Within r²SCANh, Zn16Si16As16P15N (No. 5) is found to have a bandgap calculated with spin–orbit coupling (SOC) of 1.85 eV, a volumetric mass density of 4.17 g/cm3 and a decomposition energy (negative if stable) of 40 meV per atom.
Within HSEsol, BiIn8Ga16Al7O48 (C2) is found to have a bandgap calculated with spin–orbit coupling (SOC) of 2.62 eV, a volumetric mass density of 6.02 g/cm3 and a decomposition energy (negative if stable) of 62 meV per atom.